Calculated properties

[DFT (r2SCAN)] SrCaAg intermetallic (space group P21/c): least plasma energy over polarisations = 2.92 eV, ratio of the second-greatest to the greatest of the three principal plasma energies = 0.90, share of sunlight that a flat surface absorbs = 27 %, transmittance of daylight through a film 10 nm thick = 57 %, plasmonic quality −ε1/ε2 at 633 nm = 1.69, reflectance at 633 nm = 75 %
[DFT (r2SCAN)] AlB2 (aluminum boride) (space group P6/mmm): least plasma energy over polarisations = 8.44 eV, ratio of the second-greatest to the greatest of the three principal plasma energies = 0.80, share of sunlight that a flat surface absorbs = 23 %, transmittance of daylight through a film 10 nm thick = 59 %, plasmonic quality −ε1/ε2 at 250 nm = 0.00, reflectance at 250 nm = 32 %